At the PBEsol level, a carbon atom occupying a nitrogen lattice site (C_N) (site 3 of 4) in Ta₂Nb₅N₇ [P6̄m2, No. 187] (with 4.76% carbon) shows a calculated gap between filled and empty levels of 0.000 eV.

According to GAM, a neutral In vacancy (next to 2 As and 2 P) in In5P2AsSb2 [Cm] (30-atom cell) has a calculated gap between filled and empty levels of 0.000 eV.

According to HSE06, a niobium atom occupying an aluminum lattice site (Nb_Al) in Ti₃Al [P6₃/mmc, No. 194] (site fraction 1/6) has a calculated gap between filled and empty levels of 0.000 eV.

According to HSE06, a neutral antimony interstitial (Sbᵢ) in Al₈P₆AsSb [Amm2, No. 38] (calculated in a cell of 32 atoms) has a calculated gap between filled and empty levels of 0.000 eV.